Simulation summary

Within DFT (r2SCAN), a neutral Nb vacancy in VNbC2 (space group P-6m2) (36-atom cell) is found to have a N(E) within ~0.4 eV of E_F of 0.627 states/eV per atom.

WB4 (space group Immm, No. 71) was studied in DFT (PBEsol), where its N(E) within ~0.4 eV of E_F equals 0.104 states/eV per atom.

The neutral point defect V_La in ordered LaMg0.75Zn0.25 (space group Im-3m, No. 229) (32-atom host supercell) was studied in r²SCAN+SOC, where its N(E) within ~0.4 eV of E_F equals 0.989 states/eV per atom.

Within DFT (PBE), the neutral point defect V_Tl in TlTi3C (space group Pm-3m, No. 221) (35-atom host supercell) is found to have a N(E) within ~0.4 eV of E_F of 0.839 states/eV per atom.

A neutral Si vacancy (site 3 of 7) in Ta2W2GeSi7 (space group Cm) (36-atom cell) was studied in DFT (PBE), where its N(E) within ~0.4 eV of E_F equals 0.312 states/eV per atom.

Within DFT (PBEsol), the point defect Cd_Li (next to 6 Ag, 2 Li and 4 Sn) in Sn2Ag3Li3 (space group Pmmm, No. 47) (1/12 substitution) is found to have a N(E) within ~0.4 eV of E_F of 0.301 states/eV per atom.

Rh2As (space group Fm-3m, No. 225) was studied in DFT (LDA), where its N(E) within ~0.4 eV of E_F equals 0.375 states/eV per atom.

Within rSCAN, the neutral point defect B_i in C15b Ni4MgCa (24-atom host supercell) is found to have a N(E) within ~0.4 eV of E_F of 0.753 states/eV per atom.

Within DFT (r2SCAN), ordered Ta0.5Nb0.5Cr2 (space group F-43m, No. 216) is found to have a N(E) within ~0.4 eV of E_F of 0.980 states/eV per atom.

Within DFT (PBEsol), the point defect In_Sn in SnCu3 (space group P6_3/mmc, No. 194) (1/6 substitution) is found to have a N(E) within ~0.4 eV of E_F of 0.271 states/eV per atom.

Within DFT (PBE), ordered Hf0.5Zr0.5Fe2 (space group P-6m2, No. 187) is found to have a N(E) within ~0.4 eV of E_F of 0.982 states/eV per atom, a spin polarization ratio near the Fermi energy of -10.35 % and a largest on-site spin moment of 1.676 μB.

Cl substituting for O in La6In2CO (space group P4/mmm) (1 in 4) was studied in DFT (PBE), where its N(E) within ~0.4 eV of E_F equals 0.687 states/eV per atom.

Within DFT (LDA), the point defect C_B (site 3 of 4) in ordered W0.5Mo0.5B2 (space group R3m, No. 160) (6.25% C doping) is found to have a N(E) within ~0.4 eV of E_F of 0.289 states/eV per atom.

Zn substituting for In in InGaTe2 (space group R-3m) (1 in 7) was studied in DFT (r2SCAN), where its N(E) within ~0.4 eV of E_F equals 0.312 states/eV per atom.

The neutral point defect Nb_Ta in ordered Ta0.25Nb0.75N (space group Pmm2, No. 25) (32-atom host supercell) was studied in rev-vdW-DF2, where its N(E) within ~0.4 eV of E_F equals 0.203 states/eV per atom.

Within DFT (r2SCAN), a neutral Hf-on-Ti antisite in HfTiN2 (space group Pmmn) (32-atom cell) is found to have a N(E) within ~0.4 eV of E_F of 0.335 states/eV per atom.

The neutral point defect V_O (site 3 of 3) in IrRh3O8 (space group C2/m, No. 12) (24-atom host supercell) was studied in optB88-vdW, where its N(E) within ~0.4 eV of E_F equals 0.588 states/eV per atom.

VTa2C3 (space group P-3m1, No. 164) was studied in DFT (PBEsol), where its N(E) within ~0.4 eV of E_F equals 0.404 states/eV per atom.

The point defect Cd_In in epsilon-InAu3 (25% Cd doping) was studied in PBE+SOC, where its N(E) within ~0.4 eV of E_F equals 0.319 states/eV per atom.

Within DFT (r2SCAN), the point defect As_P (3-fold site) in NiMoP (space group P-62m, No. 189) (11.1% As doping) is found to have a N(E) within ~0.4 eV of E_F of 0.628 states/eV per atom.

TaTiC2 (space group R-3m, No. 166) was studied in vdW-DF-C09, where its N(E) within ~0.4 eV of E_F equals 0.289 states/eV per atom.

Within DFT (PBEsol), the point defect Zr_La in Al6La (space group P4/nbm, No. 125) (1/4 substitution) is found to have a N(E) within ~0.4 eV of E_F of 0.322 states/eV per atom.

Within DFT (PBEsol), a neutral Hf-on-Zr antisite (next to 6 N) in HfZr2CN2 (space group P3m1) (24-atom cell) is found to have a N(E) within ~0.4 eV of E_F of 0.294 states/eV per atom.

Within DFT (PBEsol), Ta2LaKO6 (space group Cmmm, No. 65) is found to have a N(E) within ~0.4 eV of E_F of 0.287 states/eV per atom.

Sn2CuAg5 (space group Pm, No. 6) was studied in PBE+D3(BJ), where its N(E) within ~0.4 eV of E_F equals 0.267 states/eV per atom.

The neutral point defect V_Si (next to 4 Ge, 1 Si and 5 W) in W3Ge2Si4 (space group Fmm2, No. 42) (27-atom host supercell) was studied in DFT (PBEsol), where its N(E) within ~0.4 eV of E_F equals 0.343 states/eV per atom.

The point defect Sb_Se (next to 2 Nb and 1 W) in MoW2NbSe8 (space group Pmm2, No. 25) (12.5% Sb doping) was studied in DFT (PBE) (remark: doubtful: the average over energy may be far from the value at the Fermi level itself, and can even change the other way), where its N(E) within ~0.4 eV of E_F equals 0.278 states/eV per atom.

Bi substituting for Se (site 2 of 5) in PtSSe (space group P3m1) (20% Bi) was studied in rVV10, where its N(E) within ~0.4 eV of E_F equals 0.264 states/eV per atom.

VTaTiN3 (space group C2, No. 5) was studied in rSCAN, where its N(E) within ~0.4 eV of E_F equals 0.546 states/eV per atom.

Within revPBE, the point defect Nb_Mo in MoTa (space group Cmmm, No. 65) (25% Nb doping) is found to have a N(E) within ~0.4 eV of E_F of 0.872 states/eV per atom.

Within r²SCAN+D3(BJ), the point defect S_As in ordered GaAs0.5Sb0.5 (space group P3m1, No. 156) (11.1% S doping) is found to have a N(E) within ~0.4 eV of E_F of 0.148 states/eV per atom.

Within DFT (PBEsol), Ba substituting for La in LiLaSb2 (space group P4/nmm) (1 in 8) is found to have a N(E) within ~0.4 eV of E_F of 0.302 states/eV per atom.